First-principles data

crystal; system; functional; remark; ν_min(Cl) (lowest of 3 modes, fixed host) [1/cm]; ν_mid(Cl) (middle of 3 modes, fixed host) [1/cm]; frozen-host frequency of the hardest of the three vibrational modes of the chlorine atom [1/cm]
atomic chlorine incorporated interstitially just below the (0001)-oriented Ti surface; most stable subsurface site within 2.15 Å of the surface, 1.9 Cl per nm²; rev-vdW-DF2; magnetic, but relaxed without spin; 242; 278; 319